Calculations on the reaction Hf(OCH3)* + Cl* + CH3OH(g) → Hf(OCH3)2* + HCl(g) at a top Hf atom (originally bonded to 4 O and 3 Cl) on chlorinated monoclinic HfO2(-111), with 9.2 Cl per nm² (1.31 nm² cell) with ωB97M-V//r2SCAN+rVV10 (remark: not checked against measurements; includes the strain of a crowded layer; may include a rearrangement of the surface) yield a reaction energy of ligand uptake of -0.38 eV. With r2SCAN+rVV10, we obtain for the reaction In* + F* + Sn(acac)2(g) → In(acac)* + SnF(acac)(g) at a top In atom (originally bonded to 3 O and 3 F) on fluorinated bixbyite In2O3(111), with 3.4 F per nm² (1.78 nm² cell) (remark: not checked against measurements; a state may be metastable) a reaction energy of ligand uptake of -0.55 eV. With RPBE//r2SCAN+rVV10, we obtain for the reaction Zn* + THF(g) → Zn(THF)* at a top Zn atom (originally bonded to 4 F and 1 O) on fluorine-passivated wurtzite ZnO(101̄0) with 11.9 fluorine atoms per nm² (surface area of 1.34 nm² per cell) (remark: not checked against measurements; the surface is metastable, as it has a lower form) a reaction energy of ligand uptake of 0.23 eV. Calculations on the reaction Hf(NH3)* + NH3(g) → Hf(NH3)2* at a top Hf atom (originally bonded to 6 F) on HfF₄(100) (surface area of 1.52 nm² per cell) with ωB97M-V//r2SCAN+rVV10 (remark: not checked against measurements) yield a reaction energy of ligand uptake of -1.17 eV. Calculations on the reaction Zr* + F* + Hacac(g) → Zr(acac)* + HF(g) at the added Zr atom (originally bonded to 6 F) on β-phase ZrF₄(100) with a single added ZrF₄ unit (surface area of 1.54 nm² per cell) with rev-vdW-DF2//r2SCAN+rVV10 (remark: not checked against measurements) yield a reaction energy of ligand uptake of -0.71 eV. Calculations on the reaction Al* + F* + Hacac(g) → Al(acac)* + HF(g) at a top Al atom (originally bonded to 3 F and 3 O) on fluorinated alpha-Al₂O₃(0001), 10.2 F/nm² (rebuilt surface structure, A_cell = 1.37 nm²) with r2SCAN+rVV10 (remark: not checked against measurements; the starting site has a lower form; the surface has many rebuilt forms, and lower ones may exist) yield a reaction energy of ligand uptake of -1.65 eV. With r2SCAN+rVV10, we obtain for the reaction Hf* + F* + Hacac(g) → Hf(acac)* + HF(g) at a top Hf atom (originally bonded to 6 F) on HfF₄(100) (surface area of 1.52 nm² per cell) (remark: not checked against measurements) a reaction energy of ligand uptake of -1.25 eV. Calculations on the reaction Ni* + Cl* + Hdmae(g) → Ni(dmae)* + HCl(g) (dmae = 2-dimethylaminoethoxide) at a top Ni atom (originally bonded to 5 Cl) on NiCl2(10-14) (1.44 nm² cell) with rev-vdW-DF2//r2SCAN+rVV10 (remark: not checked against measurements) yield a reaction energy of ligand uptake of -0.58 eV. Calculations on the reaction Ga(SCH3)* + F* + CH3SH(g) → Ga(SCH3)2* + HF(g) at a top Ga atom (originally bonded to 3 F and 2 O) on fluorinated β-Ga₂O₃(010) with 11.6 F/nm² (surface area of 1.37 nm² per cell) with HSE06-D3(BJ)//r2SCAN+rVV10 (remark: not checked against measurements; a state may be metastable; the surface is metastable, as it has a lower form) yield a reaction energy of ligand uptake of -0.30 eV. With ωB97M-V//r2SCAN+rVV10, we obtain for the reaction AlCl2* + F* + HCl(g) → AlCl3* + HF(g) at a top Al atom (originally bonded to 5 F) on amorphous-state AlF₃ (surface area of 1.39 nm² per cell) (remark: not checked against measurements; a state may be metastable; one site of one small amorphous model) a reaction energy of ligand uptake of 0.86 eV. Calculations on the reaction Sc* + TMEDA(g) → Sc(TMEDA)* (TMEDA = tetramethylethylenediamine) at a top Sc atom (originally bonded to 5 F) on fivefold-coordinated site on ScF₃(100) (surface area of 1.62 nm² per cell) with r2SCAN+rVV10 (remark: not checked against measurements) yield a reaction energy of ligand uptake of -2.25 eV. With rev-vdW-DF2//r2SCAN+rVV10, we obtain for the reaction Y* + F* + SiH4(g) → YH* + SiH3F(g) at a top Y atom (originally bonded to 8 F) on YF3(010) (1.66 nm² cell) (remark: not checked against measurements) a reaction energy of ligand uptake of 1.29 eV. Calculations on the reaction Sn(hfac)3* + F* + Hhfac(g) → Sn(hfac)4* + HF(g) at a top Sn atom (originally bonded to 5 O and 1 F) on fluorinated rutile SnO2(110), with 9.3 F per nm² (1.29 nm² cell) with RPBE//r2SCAN+rVV10 (remark: not checked against measurements; a state may be metastable; crowded by its periodic images; sensitive to the slab's thickness; the last uptake includes an O atom's return to its site) yield a reaction energy of ligand uptake of 2.51 eV. With HSE06-D3(BJ)//r2SCAN+rVV10, we obtain for the reaction Ti* + F* + Hacac(g) → Ti(acac)* + HF(g) at a top Ti atom (originally bonded to 4 O and 2 F) on anatase TiO₂(101) covered with 10.3 F per nm² (surface area of 1.16 nm² per cell) (remark: not checked against measurements) a reaction energy of ligand uptake of -0.22 eV. With ωB97M-V//r2SCAN+rVV10, we obtain for the reaction In(NMe2)2* + F* + Ga(NMe2)3(g) → In(NMe2)3* + GaF(NMe2)2(g) at a top In atom (originally bonded to 6 F) on InF₃(011̄2) (surface area of 1.17 nm² per cell) (remark: not checked against measurements; a state may be metastable) a reaction energy of ligand uptake of 0.17 eV. With rev-vdW-DF2//r2SCAN+rVV10, we obtain for the reaction Zr(acac)* + F* + Sn(acac)2(g) → Zr(acac)2* + SnF(acac)(g) at a top Zr atom (originally bonded to already come out onto the surface, 6.4 Å from its site, and has 6 F) on fluorinated monoclinic ZrO2(-111), with 18.0 F per nm² (in a rebuilt form of the surface, 1.33 nm² cell) (remark: not checked against measurements; crowded by its periodic images; includes a rearrangement of the surface; the surface has many rebuilt forms, and lower ones may exist; the surface is metastable, as it has a lower form) a reaction energy of ligand uptake of -0.78 eV. Calculations on the reaction Cu* + Hacac(g) → Cu(acac)* + H* (on O) at a top Cu atom (originally bonded to 3 O) on clean (111) surface of CuO (surface area of 1.39 nm² per cell) with rev-vdW-DF2//r2SCAN+rVV10 (remark: not checked against measurements; its electronic state is in doubt; r2SCAN+rVV10 distorts this crystal's cell) yield a reaction energy of ligand uptake of -1.38 eV. Calculations on the reaction Zr* + CH3OH(g) → Zr(OCH3)* + H* (on O) at a top Zr atom (originally bonded to 6 O) on clean (1̄11)-oriented slab of monoclinic ZrO₂ (surface area of 1.33 nm² per cell) with RPBE//r2SCAN+rVV10 (remark: not checked against measurements) yield a reaction energy of ligand uptake of -0.62 eV. With rev-vdW-DF2//r2SCAN+rVV10, we obtain for the reaction Pb* + F* + Hacac(g) → Pb(acac)* + HF(g) at a top Pb atom (originally bonded to 7 F) on β-PbF2(111) (1.35 nm² cell) (remark: not checked against measurements) a reaction energy of ligand uptake of 0.45 eV. Calculations on the reaction Mg* + Cl* + Hacac(g) → Mg(acac)* + HCl(g) at a top Mg atom (originally bonded to 5 Cl) on MgCl₂(101̄4) (surface area of 1.56 nm² per cell) with ωB97M-V//r2SCAN+rVV10 (remark: not checked against measurements) yield a reaction energy of ligand uptake of -0.23 eV. Calculations on the reaction Mn* + Hacac(g) → Mn(acac)* + H* (on O) at a top Mn atom (originally bonded to 5 O) on bare MnO(100) (1.35 nm² cell) with ωB97M-V//r2SCAN+rVV10 (remark: not checked against measurements) yield a reaction energy of ligand uptake of -1.40 eV. With rev-vdW-DF2//r2SCAN+rVV10, we obtain for the reaction Ca* + F* + Al(CH3)3(g) → Ca(CH3)* + AlF(CH3)2(g) at a top Ca atom (originally bonded to 7 F) on CaF2(111) (1.52 nm² cell) (remark: not checked against measurements) a reaction energy of ligand uptake of 1.04 eV. With RPBE//r2SCAN+rVV10, we obtain for the reaction Li* + F* + Al(CH3)3(g) → Li(CH3)* + AlF(CH3)2(g) at a top Li atom (originally bonded to 5 F) on LiF(100) (1.18 nm² cell) (remark: not checked against measurements) a reaction energy of ligand uptake of 1.56 eV. With r2SCAN+rVV10, we obtain for the reaction YCl3* + pyridine(g) → YCl3(py)* (py = pyridine) at a top Y atom (originally bonded to 5 O) on clean Y₂O₃(111) slab with the bixbyite structure (surface area of 1.94 nm² per cell) (remark: not checked against measurements; a state may be metastable) a reaction energy of ligand uptake of -0.04 eV. With ωB97M-V//r2SCAN+rVV10, we obtain for the reaction GaCl2* + F* + HCl(g) → GaCl3* + HF(g) at a top Ga atom (originally bonded to 5 F) on amorphous-state GaF₃ (surface area of 1.39 nm² per cell) (remark: not checked against measurements; a state may be metastable; one site of one small amorphous model) a reaction energy of ligand uptake of 0.05 eV. With rev-vdW-DF2//r2SCAN+rVV10, we obtain for the reaction Zn* + F* + SiI4(g) → ZnI* + SiFI3(g) at a top Zn atom (originally bonded to 5 F) on ZnF₂(110) (surface area of 1.65 nm² per cell) (remark: not checked against measurements) a reaction energy of ligand uptake of -1.00 eV.